Q: What does DD-PBE0 on HSE06 geometries give for an oxygen divacancy (V(O)–V(O)) in cubic O3Y2 (charge -1, spin 1/2, about C2 symmetry, nucleus: Y with 5 O at 2.23 to 2.33 Å, 3.56 Å from the atom with the most spin, mean of 2 alike) (remark: hardly checked against measurements for such a metal; the orbital term is left out, and may be large; the isotropic part lacks core polarization)?
A: The isotropic part of the ⁸⁹Y hyperfine tensor is 5.52 MHz and the ⁸⁹Y uniaxial hyperfine constant (A∥ − a_iso)/2 is 0.66 MHz.